Calculated properties

transition-state theory with Eckart tunneling on PW6B95-D3(BJ)//ωB97X-D3(BJ) gives the gas-phase formation of GaHF2 and SiF(CH3)3 from GaF3 and SiH(CH3)3 via ligand exchange (remark: not checked against measurements; overstated, as the saddle lies below the reactants) a log10 of the rate constant in cm³ molecule⁻¹ s⁻¹ (100 °C, high-pressure limit) of -11.7, a log10 of the rate constant in cm³ molecule⁻¹ s⁻¹ (200 °C, high-pressure limit) of -12.3, a log10 of the rate constant in cm³ molecule⁻¹ s⁻¹ (300 °C, high-pressure limit) of -12.7 and a log10 of the rate constant in cm³ molecule⁻¹ s⁻¹ (400 °C, high-pressure limit) of -12.9.